Task: estimate the DFT-PBEsol result for ordered Ga0.25Al0.75As (Amm2, #38) ((100)-plane biaxial strain: -2.4%).
Answer: cell volume per atom 22.1 Å^3/atom